Computed values

According to r²SCAN, a two-dimensional structure of monoclinic Co2TeO3Cl2 in P2_1/m, No. 11 (1 layer) has an electron affinity of 5.9 eV.
At the r²SCAN level, the (100) surface of AuAsO4 in I-4 (15.1 Å film) shows an electron affinity of 6.2 eV.
At the sX-LDA level, a (100)-oriented tetragonal Na4InBr5 surface in I4/m, No. 87 (14.4 Å film) shows an electron affinity of 2.2 eV.
At the HSE06+D3 level, a two-dimensional structure of monoclinic Hf2TiS5Se in Cm, No. 8 (3 layers) shows an electron affinity of 5.3 eV.
At the GGA-PBEsol level, the (110) surface of LiAlO2 in I41/amd (9.6 Å film) shows an electron affinity of 2.1 eV.
According to HSE06@PBE, a two-dimensional structure of hexagonal MoSeTe in P6_3mc, No. 186 (2 layers) (remark: doubtful) has an electron affinity of 3.1 eV.
At the r²SCAN level, a (010)-oriented monoclinic In2B2PAs3 surface in Cm, No. 8 (9.3 Å film) shows an electron affinity of 4.0 eV.
According to BEEF-vdW, a two-dimensional structure of monoclinic InGa5Te4S2 in Cm, No. 8 (1 layer) (remark: doubtful) has an electron affinity of 4.0 eV.